Computed values

At the a tunnelling model on HSE06 (VASP, unrelaxed) level, Ga for Si in plane 3 (site 1, with 4 Si as neighbours) at a contact of amorphous Zr0.50Si0.50 on Si, sample 3 shows a log10 of the contact resistivity in Ω cm² of -9.04.
According to a tunnelling model on r2SCAN (VASP, relaxed), a substitutional Ga dopant on the Si site with 6 Ti and 2 Si neighbours (site 8) in an amorphous Ti0.50(Si,Ge)0.50 contact layer on Si0.5Ge0.5 (sample 4) has a log10 of the contact resistivity in Ω cm² of -9.02.
At the a tunnelling model on HSE06+SOC level, Si-site B at the junction of amorphous Ti0.50Si0.50 with Si (sample no. 15, layer 2, site no. 4, local environment: 1 Ti, 4 Si) shows a log10 of the contact resistivity in Ω cm² of -9.07.
According to a tunnelling model on r2SCAN (our DFT code, unrelaxed), P_Si at the a-Co0.50Si0.50/Si contact (plane 5, site 1, 4 Si neighbours, sample 1) has a log10 of the contact resistivity in Ω cm² of -9.47.
At the a tunnelling model on HSE06+SOC level, the In-doped Si0.5Ge0.5/a-Ti0.50(Si,Ge)0.50 junction (wide sample 9, dopant on Si site 2 in plane 1, next to 1 Ti + 1 Ge + 3 Si) shows a log10 of the contact resistivity in Ω cm² of -8.98.
At the a tunnelling model on HSE06+SOC level, As for Ge in the film (site 6, with 5 Ti and 2 Si as neighbours) at a contact of amorphous Ti0.50(Si,Ge)0.50 on Si0.5Ge0.5, sample 6 shows a log10 of the contact resistivity in Ω cm² of -8.72.
At the a tunnelling model on HSE06+SOC level, Si-site P at the junction of amorphous Ti0.50Si0.50 with Si (sample no. 7, layer 2, site no. 1, local environment: 1 Ti, 4 Si) shows a log10 of the contact resistivity in Ω cm² of -9.23.
According to a tunnelling model on r2SCAN (VASP, relaxed), Se_Si at the a-Co0.50Si0.50/Si contact (plane 2, site 1, 4 Si neighbours, sample 2) has a log10 of the contact resistivity in Ω cm² of -9.38.
At the a tunnelling model on r2SCAN (VASP, relaxed) level, As_Si at the a-Ti0.50Si0.50/Si contact (plane 5, site 1, 4 Si neighbours, sample 23) shows a log10 of the contact resistivity in Ω cm² of -9.56.
According to a tunnelling model on r2SCAN (VASP, relaxed), Si-site Sb at the junction of amorphous Pt0.50Si0.50 with Si (sample no. 2, layer 1, site no. 1, local environment: 2 Pt, 2 Si) has a log10 of the contact resistivity in Ω cm² of -8.95.
According to a tunnelling model on r2SCAN (VASP, relaxed), P replacing Si in atomic layer 3 of the interface between amorphous Ti0.50(Si,Ge)0.50 and Si0.5Ge0.5 (site 1, coordinated to 1 Ge and 3 Si, wide sample 10) has a log10 of the contact resistivity in Ω cm² of -9.17.
According to a tunnelling model on HSE06+SOC, sample 1 of Si0.5Ge0.5 contacted by amorphous Ni0.50(Si,Ge)0.50 with the Si atom at site 2 of plane 2 (adjacent to 2 Ge and 2 Si) replaced by Ga has a log10 of the contact resistivity in Ω cm² of -9.17.
According to a tunnelling model on r2SCAN (VASP, relaxed, force limit: 0.01), Si-site Sb at the junction of amorphous Ti0.50Si0.50 with Si (sample no. 23, layer 2, site no. 4, local environment: 2 Ti, 3 Si) has a log10 of the contact resistivity in Ω cm² of -9.34.
At the a tunnelling model on r2SCAN (VASP, relaxed) level, Sn_Si at the a-Y0.33Si0.67/Si contact (plane 3, site 3, 4 Si neighbours, sample 4) shows a log10 of the contact resistivity in Ω cm² of -8.82.
According to a tunnelling model on r2SCAN (our DFT code, on VASP's structure), the Ga impurity occupying Si site 7 in the amorphous Ti0.50Si0.50 contact film on Si (sample 15, neighbouring atoms: 7 Ti and 1 Si) has a log10 of the contact resistivity in Ω cm² of -9.01.
According to a tunnelling model on r2SCAN (VASP, unrelaxed), sample 11 of Si0.5Ge0.5 contacted by amorphous Ti0.50(Si,Ge)0.50 with the Si atom at site 2 of plane 1 (adjacent to 2 Ge and 2 Si) replaced by Sb has a log10 of the contact resistivity in Ω cm² of -9.35.
At the a tunnelling model on r2SCAN (VASP, unrelaxed) level, sample 1 of Si0.5Ge0.5 contacted by amorphous Ti0.62(Si,Ge)0.38 with the Si atom at site 2 of plane 3 (adjacent to 2 Ge and 2 Si) replaced by B shows a log10 of the contact resistivity in Ω cm² of -9.34.
According to a tunnelling model on r2SCAN (VASP, relaxed), sample 4 of Si0.5Ge0.5 contacted by amorphous Ti0.33(Si,Ge)0.67 with the Si atom at site 1 of plane 5 (adjacent to 1 Ge and 3 Si) replaced by Se has a log10 of the contact resistivity in Ω cm² of -9.45.
At the a tunnelling model on r2SCAN (VASP, relaxed) level, the Sn-doped a-Ti0.33Si0.67 contact on Si (sample 3, dopant on Si site 1 in the film, next to 4 Si) shows a log10 of the contact resistivity in Ω cm² of -9.01.
According to a tunnelling model on HSE06+SOC, S for Si in plane 4 (site 3, with 2 Ge and 2 Si as neighbours) at a contact of amorphous Ti0.50(Si,Ge)0.50 on Si0.5Ge0.5, wide sample 3 has a log10 of the contact resistivity in Ω cm² of -9.21.
At the a tunnelling model on r2SCAN (VASP, relaxed, force limit: 0.01, spin orbit: False) level, In_Si at the a-Ti0.50Si0.50/Si contact (plane 4, site 2, 4 Si neighbours, sample 3) shows a log10 of the contact resistivity in Ω cm² of -9.15.
At the a tunnelling model on HSE06+SOC level, Si-site aluminum within amorphous Ti0.50(Si,Ge)0.50 contacting Si0.5Ge0.5 (site 11 of wide sample 3, neighbouring atoms: 7 Ti, 3 Si) shows a log10 of the contact resistivity in Ω cm² of -8.83.
At the a tunnelling model on r2SCAN (VASP, relaxed) level, Se_Si at the a-Ti0.50Si0.50/Si interface (wide sample 1, layer 2, site 1, nearest neighbors: 1 Ti, 4 Si) shows a log10 of the contact resistivity in Ω cm² of -9.34.
According to a tunnelling model on HSE06+SOC, Sn_Si at the a-Hf0.50Si0.50/Si contact (plane 4, site 1, 4 Si neighbours, sample 4) has a log10 of the contact resistivity in Ω cm² of -9.22.
At the a tunnelling model on HSE06+SOC level, S_Si at the a-Ti0.50Si0.50/Si contact (plane 2, site 1, 4 Si neighbours, sample 14) shows a log10 of the contact resistivity in Ω cm² of -9.12.
According to a tunnelling model on r2SCAN (VASP, relaxed), Si-site P at the junction of amorphous Ni0.50Si0.50 with Si (sample no. 2, layer 1, site no. 4, local environment: 3 Ni, 3 Si) has a log10 of the contact resistivity in Ω cm² of -9.25.
According to a tunnelling model on r2SCAN (VASP, relaxed), Ge-site Al at the junction of amorphous Ni0.50Ge0.50 with Ge (sample no. 3, layer 1, site no. 4, local environment: 2 Ni, 2 Ge) has a log10 of the contact resistivity in Ω cm² of -9.26.
According to a tunnelling model on r2SCAN (VASP, relaxed), As for Ge in plane 3 (site 1, with 4 Ge as neighbours) at a contact of amorphous Ti0.50Ge0.50 on Ge, sample 2 has a log10 of the contact resistivity in Ω cm² of -9.55.
According to a tunnelling model on HSE06+SOC, Sb for Si in plane 2 (site 1, with 4 Si as neighbours) at a contact of amorphous Co0.50Si0.50 on Si, sample 4 has a log10 of the contact resistivity in Ω cm² of -9.10.
At the a tunnelling model on r2SCAN (VASP, relaxed, force limit: 0.01) level, Si-site As at the junction of amorphous Co0.50Si0.50 with Si (sample no. 2, layer 1, site no. 1, local environment: 1 Co, 3 Si) shows a log10 of the contact resistivity in Ω cm² of -9.08.
At the a tunnelling model on r2SCAN (VASP, relaxed) level, B_Si at the a-Ni0.50Si0.50/Si contact (plane 4, site 1, 4 Si neighbours, sample 1) shows a log10 of the contact resistivity in Ω cm² of -9.41.